DFT results

Crystal  Space group  Case  Theory  Remark  Result
amorphous ternary oxide containing gallium and zinc in a mole ratio of 1 to 5  -  Zn atom (with a share of the trapped electrons; neighbours O at 1.96, 2.06 and 2.20 Å; nearest metal Zn at 2.42 Å; 2.44 Å from the defect) at interstitial H (charge -1; as a hydroxyl; nearest metals Zn at 2.3 Å, Zn at 2.3 Å, Zn at 2.4 Å, Zn at 2.6 Å and Zn at 2.9 Å)  HSE06 ΔSCF on r2SCAN geometries  not checked against measurements; a learned potential made the glass; it may ionize in a larger cell; metals trap two of the electrons, and in HSE06 such forms are almost never as stable as charge +1; includes a lasting rearrangement of the glass; without the cell's charged background, about 0.2 eV higher per unit of positive charge  core-level Zn 2p binding-energy shift (relative to its element's mean in the defect-free film) -0.79 eV
gaseous CrCp(CO)2(NO)  -  name: dicarbonyl(cyclopentadienyl)(nitrosyl)chromium  ωB97M-V without VV10//ωB97X-D3(BJ)  -  dipole moment 2.93 D
Ru  P6₃/mmc  pair of substitutional manganese atoms on the Ru sublattice, periodic simulation cell of 96 sites  r²SCAN  -  Mn-Mn distance (in the most stable configuration found) 2.67 Å
neutral complex [Sb(H₂PO₄)₂(OH)(H₂O)] in water  -  seesaw, singlet, ligand bound by 2 phosphoryl O, protonated at phosphoryl O ×4; ligand, in any protonation state: phosphate  ωB97M-V/SMD//B3LYP-D4 with no outer waters  -  HOMO energy -10.649 eV; LUMO energy (may be a diffuse state) 0.463 eV; continuum solvation energy -273.3 kJ/mol; dipole moment 25.66 D
amorphous ternary oxide containing indium and zinc in a mole ratio of 1 to 2  -  O atom (bonded to 4 Zn; 3.32 Å from the defect) at interstitial H (charge -1; as a hydroxyl; nearest metals Zn at 2.3 Å, Zn at 2.4 Å, In at 2.8 Å, Zn at 3.0 Å and In at 3.0 Å)  LAK on r2SCAN geometries  such values missed their lab check; a learned potential made the glass; it may ionize in a larger cell; metals trap two of the electrons, and in HSE06 such forms are almost never as stable as charge +1  quadrupole coupling C_Q of ¹⁷O 2.29 MHz
polar orthorhombic (Pca21) ZrO₂ with Zn on 3.12% of the cation sites and compensating vacancies on 1.56% of the O sites  -  in-plane lattice fixed to the polar phase's (111) plane at +2% biaxial strain, most stable orientation of this phase, one Zr₃₁ZnO₆₃ special quasirandom structure  r2SCAN+rVV10  -  mean Bader charge of Zn 1.36 e; mean Bader charge of Zr 2.69 e; mean Bader charge of O -1.34 e
polar orthorhombic (Pca21) Hf₀.₅Zr₀.₅O₂ with Ba on 3.12% of the cation sites and compensating vacancies on 1.56% of the O sites  -  Zr₁₆Hf₁₅BaO₆₃ SQS (one configuration), (111) film strained biaxially by +2%, collective polarization reversal with role reversal of polar and spacer layers  r2SCAN+rVV10  -  mean travel of the anions relative to the cations 0.503 Å; effective charge of an anion over its travel -1.95 e
indium gallium zinc oxide (InGaZnO₄)  P2/m  Ga-vacancy pair (GaZn–VIn), ordered-cation cell, In site, coordination number 6 (O), d_avg = 2.19 Å, M = 2 μB (q = 0), M = 1 μB (q = -1)  HISS  one charge is never the lowest (negative U); the same atoms are lower as another defect; from an extrapolated curve; such barriers missed their lab check, and real ones can be far lower  classical capture barrier from the configuration-coordinate curves (electron capture at charge 0) 0.22 eV